Simulation summary

Si, S–N complex (S_Si–N_i), charge +1, Cs symmetry by PBEsol at r2SCAN's lattice => ⟨d(N–Si)⟩ (defect N, 3 neighbors, 64-site cell, 1 k-point) 1.740 Å, ⟨d(S–Si)⟩ (defect S, 3 neighbors, 64-site cell, 1 k-point) 2.330 Å